DFT results

Compound  Space group  Case  Method  Remark  E_form [eV]
Al4NP2As  Cm  neutral P vacancy (site 2 of 2), 32-atom cell, from the pure elements  DFT-PBEsol  -  3.13
Mo3Ni  Pm-3n, cubic  neutral Ni vacancy (V(Ni)), supercell size: 32 atoms, chemical potential limit: Mo-rich  MACE-MPA-0 (machine-learned potential)  -  2.27
RuRh3Al4  Pmmm, orthorhombic  neutral Al vacancy (V(Al)) (next to 6 Al, 6 Rh and 2 Ru), 32-atom supercell, referenced to the pure elements  DFT-PBEsol  -  4.03
Na3LiWO5  P-1  neutral Na-on-Li antisite, 40-atom cell, from the pure elements  DFT-PBEsol  -  0.85
Ca2Pt3PdGe4  P-4m2, tetragonal  neutral Ca vacancy (V(Ca)), 30-atom supercell, referenced to the pure elements  r2SCAN+D3(BJ)+SOC  doubtful: it includes the strain energy of another functional's geometry  4.03
CaTl3  Pm-3m, cubic  neutral B at an interstitial site (B(i)), supercell size: 32 atoms, chemical potential limit: Ca-rich  DFT-HSE06  doubtful: it includes the strain energy of another functional's geometry  2.53
Mg2Pt3Ga2  R-3m  neutral Pt-on-Mg antisite, 28-atom cell, from the pure elements  DFT-PBEsol  -  1.28
TiTaC  P3m1, trigonal  neutral C vacancy (V(C)), 27-atom supercell, referenced to the pure elements  PET-MAD-S 1.6 (machine-learned potential)  -  2.92
Sr2Au4Ge3As  P-4m2, tetragonal  neutral Au vacancy (V(Au)) (site 1 of 3), 30-atom supercell, referenced to the pure elements  TM  doubtful: it includes the strain energy of another functional's geometry  1.30
Mg2Ir2Ga  P4/mbm, tetragonal  neutral Mg vacancy (V(Mg)), 40-atom supercell, referenced to the pure elements  mBEEF  doubtful: it includes the strain energy of another functional's geometry  2.69
ZrWGe  Pnma, orthorhombic  neutral He at an interstitial site (He(i)), 24-atom supercell, referenced to the pure elements  r2SCAN+rVV10  doubtful: it includes the strain energy of another functional's geometry  4.17
ScMnGe  P31m  neutral C interstitial, 27-atom cell, from the pure elements  PET-OMat-S (machine-learned potential)  -  0.25
Ag2SnTe3  Cc  neutral Sn vacancy, 36-atom cell, from the pure elements  DFT-HSE06  doubtful: it includes the strain energy of another functional's geometry  2.74
Pb2TiSnO6  R3, rhombohedral  neutral Pb vacancy (V(Pb)) (site 1 of 2), 30-atom supercell, referenced to the pure elements  r2SCAN+rVV10+SOC  -  4.48
Sc6InAl5  Immm  neutral In-on-Al antisite (site 1 of 3), 24-atom cell, from the pure elements  DFT-r2SCAN  -  0.06
Ti5AlSb2  C2/c, monoclinic  neutral Ti-on-Al antisite (Ti(Al)), 32-atom supercell, referenced to the pure elements  DFT-r2SCAN  -  2.02
YAuGa6  P4/mmm, tetragonal  neutral Y-on-Ga antisite (Y(Ga)) (next to 5 Ga), 32-atom supercell, referenced to the pure elements  r2SCAN+SOC  -  0.41
Y3Sc4N7  Immm, orthorhombic  neutral N vacancy (V(N)) (site 2 of 4), 28-atom supercell, referenced to the pure elements  rSCAN  doubtful: it includes the strain energy of another functional's geometry  3.88
InGa7PSb7  Cm, monoclinic  neutral Sb self-interstitial (Sb(i)), 32-atom supercell, referenced to the pure elements  DFT-PBEsol  doubtful: it relaxed to a cell whose proportions differ from the given one's by over 8%  2.43
HfGaS  P4/nmm, tetragonal  neutral Ga-on-S antisite (Ga(S)), 24-atom supercell, referenced to the pure elements  DFT-r2SCAN  -  2.87
Ti3Cu4Ge2  P31m, trigonal  neutral Ge-on-Cu antisite (Ge(Cu)) (12-fold site), 27-atom supercell, referenced to the pure elements  DFT (LDA)  doubtful: it includes the strain energy of another functional's geometry  0.10
Ca4Y3ScTe8  R-3m, rhombohedral  neutral Y self-interstitial (Y(i)), 32-atom supercell, referenced to the pure elements  SCAN+rVV10  doubtful: it includes the strain energy of another functional's geometry  2.66
ScNb2B6  P-31m, trigonal  neutral Sc vacancy (V(Sc)), 54-atom supercell, referenced to the pure elements  DFT-r2SCAN  -  3.62
ZrPt6Zn5  C2/m, monoclinic  neutral Zr-on-Pt antisite (Zr(Pt)) (next to 4 Pt, 7 Zn and 1 Zr), 36-atom supercell, referenced to the pure elements  DFT-HSE06  doubtful: it includes the strain energy of another functional's geometry  1.42
ZrTiSnS6  P3m1, trigonal  neutral Sn self-interstitial (Sn(i)), 36-atom supercell, referenced to the pure elements  rVV10  doubtful  0.78
Ti5Ru6Zn  Immm  neutral Ru vacancy (next to 6 Ru, 6 Ti and 2 Zn), 24-atom cell, from the pure elements  DFT-HSE06  doubtful: it includes the strain energy of another functional's geometry  2.91
CdZn6Se7  R3m, rhombohedral  neutral Zn vacancy (V(Zn)) (site 5 of 6), 42-atom supercell, referenced to the pure elements  DFT (LDA)  doubtful: it includes the strain energy of another functional's geometry  3.48
MgSc2In  Cmcm, orthorhombic  neutral Sc vacancy (V(Sc)), 32-atom supercell, referenced to the pure elements  DFT-PBEsol  -  1.59
NaBe4As3  R-3m, rhombohedral  neutral As vacancy (V(As)) (4-fold site), 32-atom supercell, referenced to the pure elements  rSCAN  doubtful: it includes the strain energy of another functional's geometry  3.39
IrRhZnSi  F-43m, cubic  neutral Si-on-Ir antisite (Si(Ir)), 64-atom supercell, referenced to the pure elements  SevenNet-0 (machine-learned potential)  -  1.28
Sc3IrGa3  C2/m  neutral Ga vacancy (next to 1 Ga, 1 Ir and 7 Sc), 42-atom cell, from the pure elements  DFT-HSE06  doubtful: it includes the strain energy of another functional's geometry  1.40
Ta3W2N5  Amm2, orthorhombic  neutral W vacancy (V(W)) (site 2 of 2), 50-atom supercell, referenced to the pure elements  DFT-HSE06  doubtful: it includes the strain energy of another functional's geometry  -2.40